Q: What does r²SCAN+SOC give for Cd substituting for In (CdIn) in intermetallic Mg$_2$Ni$_3$In$_3$ [P6$_3$/mcm] (1-in-12 replacement)?
A: The average DOS within approximately ±0.4 eV of the Fermi level is 0.398 states/eV per atom.

Task: estimate the DFT (LDA) result for intermetallic ScNi$_2$Ag [P4/mmm].
Answer: average DOS within approximately ±0.4 eV of the Fermi level 0.434 states/eV per atom

Q: What does AM05 give for intermetallic Pt$_5$InBi [P4/mmm]?
A: The average DOS within approximately ±0.4 eV of the Fermi level is 0.404 states/eV per atom.

Q: What does HSE12s give for a neutral Y vacancy (VY) (next to 2 P, 1 S and 3 Se) in Y$_8$P$_3$Se$_4$S [R-3m] (simulation box of 32 atoms)?
A: The average DOS within approximately ±0.4 eV of the Fermi level is 0.283 states/eV per atom.

Task: estimate the DFT-PBEsol result for a neutral N vacancy (next to 2 Mo and 4 Ti) in Zr2Ti4MoN7 [P-1] (42-atom cell).
Answer: average DOS within approximately ±0.4 eV of the Fermi level 0.374 states/eV per atom

Q: What does DFT-PBEsol give for Cd substituting for Al (CdAl) (site 1 of 3) in intermetallic FeAl$_6$ [Cmcm] (1-in-24 replacement)?
A: The average DOS within approximately ±0.4 eV of the Fermi level is 0.334 states/eV per atom.

Q: What does HSE12s give for a neutral In vacancy (VIn) (site 2 of 3) in ordered In$_{1.5}$Ga$_{1.5}$N$_2$As [P3m1] (simulation box of 36 atoms)?
A: The average DOS within approximately ±0.4 eV of the Fermi level is 0.088 states/eV per atom.

Task: estimate the DFT-HSE06 result for Mg substituting for Ag (MgAg) (site 2 of 4) in intermetallic Ag$_4$Cu$_5$ [P3m1] (Mg doping level: 25%).
Answer: average DOS within approximately ±0.4 eV of the Fermi level 0.240 states/eV per atom

Task: estimate the DFT-HSE06 result for intermetallic Y$_3$PtZn$_2$ [P-3m1].
Answer: average DOS within approximately ±0.4 eV of the Fermi level 0.469 states/eV per atom

Q: What does DFT-PBEsol give for intermetallic SrMo$_{15}$ [R-3m] (long dopant–dopant distance)?
A: The average DOS within approximately ±0.4 eV of the Fermi level is 0.655 states/eV per atom.

Q: What does DFT-PBEsol give for a neutral Ni interstitial in BaIrNiAs2 [I-4m2] (25-atom cell)?
A: The average DOS within approximately ±0.4 eV of the Fermi level is 0.666 states/eV per atom.

Task: estimate the MS-B86bl result for a neutral Si vacancy (VSi) (site 2 of 2) in neptunium silicide (NpSi$_3$) [P4/mmm] (simulation box of 32 atoms).
Answer: average DOS within approximately ±0.4 eV of the Fermi level 1.218 states/eV per atom, spin polarization ratio near the Fermi energy 0.85 % and maximum site-projected spin moment 2.724 Bohr magnetons

Q: What does DFT-PBEsol give for AlB2-type zirconium diboride?
A: The average DOS within approximately ±0.4 eV of the Fermi level is 0.102 states/eV per atom.

Task: estimate the DFT-PBEsol result for a neutral Pd vacancy (site 1 of 2) in IrPd3 [I4/mmm] (32-atom cell).
Answer: average DOS within approximately ±0.4 eV of the Fermi level 1.471 states/eV per atom

Task: estimate the AM05 result for intermetallic TaPd$_{14}$Cu [P4/mmm].
Answer: average DOS within approximately ±0.4 eV of the Fermi level 1.066 states/eV per atom

Q: What does EV93 give for a neutral Si vacancy (VSi) (5-fold site) in calcium copper silicide (CaCu$_4$Si$_3$) [P4/mmm] (simulation box of 32 atoms)?
A: The average DOS within approximately ±0.4 eV of the Fermi level is 0.353 states/eV per atom.

Task: estimate the DFT-r2SCAN result for face-centered cubic gold.
Answer: average DOS within approximately ±0.4 eV of the Fermi level 0.304 states/eV per atom and stiffness matrix element C44 26.00 GPa
As measured, it has a C44 of 42 GPa (cubic, single crystal, 296.5 K).

Q: What does rMS-RPBEl give for As substituting for Si in YSi2 [P6/mmm] (1 in 24)?
A: The average DOS within approximately ±0.4 eV of the Fermi level is 0.499 states/eV per atom.

Q: What does r²SCAN+SOC give for ordered Hf$_2$Se$_{0.5}$S$_{0.5}$ [Amm2]?
A: The average DOS within approximately ±0.4 eV of the Fermi level is 0.431 states/eV per atom.

Q: What does DFT-PBEsol give for intermetallic Sc$_6$FeRu$_8$Sn$_3$ [Cm] (short dopant–dopant distance)?
A: The average DOS within approximately ±0.4 eV of the Fermi level is 0.772 states/eV per atom, the spin polarization ratio near the Fermi energy is -16.58 %, the total magnetic moment per cell is 3.426 Bohr magnetons and the maximum site-projected spin moment is 1.876 Bohr magnetons.

Task: estimate the HSE12 result for intermetallic HfCrAl$_4$ [Pmma].
Answer: average DOS within approximately ±0.4 eV of the Fermi level 0.308 states/eV per atom, spin polarization ratio near the Fermi energy -22.04 % and maximum site-projected spin moment 2.749 Bohr magnetons

Task: estimate the vdW-DF2 result for Te substituting for S (TeS) (site 1 of 4) in 6R-tantalum disulfide (1-in-16 replacement) (remark: doubtful: the cells may differ in a second way, such as a distortion that only some of them made, so their differences needn't come from the stated change).
Answer: average DOS within approximately ±0.4 eV of the Fermi level 0.527 states/eV per atom

Task: estimate the DFT-PBEsol result for a neutral Ti vacancy (VTi) (12-fold site) in intermetallic Ti$_5$Co [P6$_3$/mmc] (simulation box of 36 atoms) (remark: doubtful: the average over energy may be far from the value at the Fermi level itself, and can even change the other way).
Answer: average DOS within approximately ±0.4 eV of the Fermi level 1.240 states/eV per atom

Task: estimate the r²SCAN+rVV10 result for Cu substituting for Pt (CuPt) in intermetallic BaPt$_2$ [Fd-3m] (1-in-16 replacement).
Answer: average DOS within approximately ±0.4 eV of the Fermi level 0.428 states/eV per atom

Q: What does DFT-r2SCAN give for a neutral Mo vacancy (VMo) (site 2 of 4) in intermetallic Mo$_{15}$Co [Pm-3m] (simulation box of 32 atoms)?
A: The average DOS within approximately ±0.4 eV of the Fermi level is 0.739 states/eV per atom, the spin polarization ratio near the Fermi energy is 6.35 % and the maximum site-projected spin moment is 1.834 Bohr magnetons.

Task: estimate the DFT-HSE06 result for Bi substituting for Ru (BiRu) in ruthenium dioxide [Pa-3] (Bi doping level: 25%).
Answer: average DOS within approximately ±0.4 eV of the Fermi level 0.262 states/eV per atom

Task: estimate the DFT-r2SCAN result for Br substituting for Te (BrTe) in titanium monotelluride [Pnma] (1-in-16 replacement).
Answer: average DOS within approximately ±0.4 eV of the Fermi level 0.665 states/eV per atom

Q: What does HSE12s give for a neutral Hf vacancy (VHf) (15-fold site) in intermetallic Hf$_5$AlSn$_2$ [C2/c] (simulation box of 32 atoms)?
A: The average DOS within approximately ±0.4 eV of the Fermi level is 0.647 states/eV per atom.

Q: What does DFT-r2SCAN give for Hg substituting for In (HgIn) in InGa$_2$BAs$_4$ [R3m] (1-in-4 replacement)?
A: The average DOS within approximately ±0.4 eV of the Fermi level is 0.089 states/eV per atom.

Q: What does EV93 give for a neutral Pd vacancy (VPd) (4-fold site) in Pd$_6$Ge$_2$S [P31m] (simulation box of 27 atoms)?
A: The average DOS within approximately ±0.4 eV of the Fermi level is 0.410 states/eV per atom.

Q: What does DFT (LDA) give for Ag9ZnAl2 [P4/mmm]?
A: The average DOS within approximately ±0.4 eV of the Fermi level is 0.291 states/eV per atom.

Q: What does DFT-HSE06 give for a neutral Si vacancy (VSi) (8-fold site) in calcium gold zinc silicide (Ca$_2$AuZn$_4$Si$_3$) [P-4m2] (simulation box of 30 atoms)?
A: The average DOS within approximately ±0.4 eV of the Fermi level is 0.264 states/eV per atom.